Computed values

Crystal; Space group; System; Functional; Remark; Result
o-HfO2; No. 29; Lu_{Hf} defect, charge +1, spin 1, about C1 symmetry, nucleus: Hf with 7 O at 2.02 to 2.18 Å, 3.13 Å from the atom with the most spin; HSE06; "a lower, rearranged state exists; the electron may be partly the host's own; the isotropic part lacks core polarization"; "hafnium-177 hyperfine interaction tensor eigenvalue closest to zero -13.6 MHz; intermediate-magnitude principal value of the ¹⁷⁷Hf hyperfine tensor -14.4 MHz; ¹⁷⁷Hf principal hyperfine coupling constant (largest in magnitude) -15.0 MHz"
bare Si(111), with adatoms and rest atoms (2×2); -; "C atom (in C2H4O2; bonded to 3 H and C) of reacted acetic acid (inserted into a surface Si-Si bond), coverage 0.65 per nm²"; r2SCAN+rVV10; "the real surface's full reconstruction is left out; other products may be lower"; "C–H bond length 1.09 Å; d_C-C 1.51 Å; z coordinate relative to the highest non-hydrogen atom of the slab without adsorbate 1.6 Å"
β-N4Si3; No. 176; Ge_{Si}-Ge_{Si} complex, spin magnetic moments of 0 and 1 μB in charge states 0 and -1, respectively; DD-r2SCAN; "one charge is never the lowest (negative U); the pair isn't bound at some charges; such values missed their lab check"; "vertical optical ionization energy, electron to the conduction band, initial charge state -1 2.60 eV; photon energy of vertical emission on hole capture at charge -1, if radiative 4.36 eV"
wurtzite BeO; No. 186; V_{O} defect, spin magnetic moments of 1 and 0 μB in charge states -1 and -2, respectively; HSE06; one charge is never the lowest (negative U); "ΔQ (-1/-2) 3.35 amu^½ Å; ΔR_max between charge states -1 and -2 0.58 Å"
H2(ads) on (Al,Sc)-terminated Al3Sc(111) with I preadsorbed at 6.0 nm⁻²; -; supercell area of 1.16 nm²; rev-vdW-DF2; this method missed its lab check on clean surfaces; surface binding energy of the adsorbate, Eb (negative if bound) -0.05 eV
Mg replacing Cu at the Σ5 [001](310) symmetrical tilt boundary of fcc Cu; -; Mg at one atom per 0.20 nm² of GB, loading along the GB normal at 0 K, no Poisson relaxation, 40-site bicrystal cell, narrowest dimension 3.6 Å, GB separation 12 Å, strain from clean bicrystal length L0, σ > 0 in tension; PBEsol; -; "normal traction at 18% strain 16.2 GPa; normal traction at 18.75% strain 16.2 GPa; normal traction at 19.5% strain 16.2 GPa"
beryllium and germanium co-doped zinc blende AlN, 12.5 at.% Be and 12.5 at.% Ge on the cation sublattice; -; unstressed, disorder represented by a single Al36Be6Ge6N48 quasirandom cell; r2SCAN; not checked against measurements; a lattice parameter 4.335 Å
AlN (10-10) bearing one F on every topmost Al atom and one H on every topmost N atom; -; recoil ejection of H from the surface, H atom 0.64 Å below the topmost atom, with 1 H-N bond to the surface, recoil along the outward surface normal, 0.93 nm² cell, 0 K; r2SCAN; -; "r(H–N) of the bond to the substrate prior to the kick 1.03 Å; Bader charge on the kicked H atom before the kick 0.49 e; average Bader charge on the bonded N neighbours prior to recoil -2.07 e"
amorphous SiO2 with 4.1 OH per nm²; -; "band of the antisymmetric deformation of CH3 bonded to C (mixed with the scissor of CH2 bonded to two C; 2 modes per cell) at the reacting site before the step O-H* + O-Si(nPr)Cl2* → (O)2Si(nPr)Cl* + HCl (earlier: Si(nPr)Cl3 binds at O-H and loses Cl as HCl), 1.5 nm² cell"; PBEsol; "not checked against measurements; one small patch, and a learned potential made the glass; rough, from few k-points"; IR band intensity per simulation cell (sum over both field directions parallel to the surface) 13 km/mol
H-covered (0001) surface of GaN; -; neutral P atom on N's site, 0.75 ML H coverage, 1.05 nm² surface cell; r2SCAN+rVV10; -; "average bond length between P in the second atomic layer and its host neighbors 2.28 Å; mean distance from phosphorus in the sixth atomic layer to its bonded host neighbours 2.20 Å"
short-circuited Pt(111)/Hf0.5Zr0.5O2(111)/Pt(111) capacitor with the film in the ferroelectric Pca2_1 phase; -; 6 cation planes thick, ordered alloy, fcc Pt strained to fit the film, abrupt single-domain model, polarization counted from cubic fluorite, with 1/2 O removed and 1/2 N added for each outermost cation at its top interface, polarized away from the top interface, at the interface that the polarization points away from; r2SCAN+rVV10; not checked against measurements; "density of atomic contacts across the interface between film-side N and electrode-side Pt 13.3 per nm²; smallest interatomic separation between film-side N and electrode-side Pt 2.01 Å; interatomic distance averaged over N(film)···Pt(electrode) contacts 2.05 Å; density of atomic contacts across the interface between film-side Hf and electrode-side Pt 11.0 per nm²; smallest interatomic separation between film-side Hf and electrode-side Pt 2.82 Å; interatomic distance averaged over Hf(film)···Pt(electrode) contacts 3.24 Å"
AlRu; No. 221; La diffusion by exchange with a vacancy, La substituting for Ru together with an Ru vacancy as the initial state, whose lowest-energy solute-vacancy complex places La on an Al site; r2SCAN; -; "Bader charge on La at the saddle point 0.79 e; La magnetic moment at the saddle point 0 Bohr magnetons; relaxation volume at the saddle point 21.1 Å³; d_min(La-Al) at the TS 2.83 Å; d_min(La-Ru) at the TS 2.84 Å"
InGaZnO4; P2/m; Hf on In's site next to Li on Zn's site, Ga and Zn ordered in rows, charge +1, spin 1/2, on the In site with 6 O at a mean 2.19 Å, about C1 symmetry, nucleus: Hf with 7 O at 2.05 to 2.36 Å, part of the defect, 4.34 Å from the atom with the most spin; HSE06; the isotropic part lacks core polarization; "Hf-177 isotropic HFCC -0.59 MHz; ¹⁷⁷Hf anisotropic hyperfine parameter b (A∥ = a + 2b) 0.13 MHz"
clean, distorted cubic TaN(100) surface; -; "C atom (bonded to H, 2 C and Zr; one of 5 alike) of intact adsorbed ZrCp(NMe2)3, surface coverage 0.65 nm⁻²"; r2SCAN ΔSCF on r2SCAN+rVV10 geometries; "not checked against measurements; the thin slab distorts; the surface is metastable, as it has a lower form; the slab is probably too thin, so it may be 0.4 eV off; the hole is probably overscreened in this small cell; a charge-transfer final state, so the main line may lie higher"; "core-level C 1s binding-energy shift (relative to C bonded to H, 2 C and Zr in gaseous ZrCp(NMe2)3, after adding the adsorbate-free surface's work function) -1.16 eV; final-state (screening) part of the C 1s shift (relative to C bonded to H, 2 C and Zr in gaseous ZrCp(NMe2)3, after adding the adsorbate-free surface's work function) -2.04 eV"
hydrogen-terminated 4H-SiC(000-1) with one C-H bond per top-layer C atom; -; etch step (*Si)3CH + CF3(g) → (*Si)3C• + CHF3(g) (CF3• taking H), cell area 0.98 nm²; transition-state theory on HSE06-D3(BJ)//r2SCAN+rVV10; "this method missed its lab check on barriers; on the hexagonally stacked one of this polytype's two terraces; semilocal DFT tends to lower or remove radicals' barriers"; "log10 of the rate of passage through the TS in s⁻¹ per free site from the gas-phase reactant at 1 Torr and 25 °C 3.1; log10 of the rate of passage through the TS in s⁻¹ per free site from the gas-phase reactant at 1 Torr and 250 °C 2.8; log10 of the rate of passage through the TS in s⁻¹ per free site from the gas-phase reactant at 1 Torr and 600 °C 2.9; decadic logarithm of the barrier-crossing rate constant in s⁻¹ from the adsorbed state at 25 °C 10.8; decadic logarithm of the barrier-crossing rate constant in s⁻¹ from the adsorbed state at 250 °C 11.4"
the gas-phase protolysis Rh(EtCp)(cod) + N2H4 → Rh(NH2NH)(cod) + EtCpH; -; EtCpH: 1-ethylcyclopentadiene, cod: 1,5-cyclooctadiene; ωB97X-D3(BJ); -; "r(Rh–N) for the bond formed in the first product 1.99 Å; Rh-N Mayer BO (bond formed, product 1) 1.17; Hirshfeld charge of Rh in the first product 0.28 e; length of the new hydrogen–carbon bond in the second reaction product 1.11 Å; MBO of the newly formed H–C bond in product 2 0.92"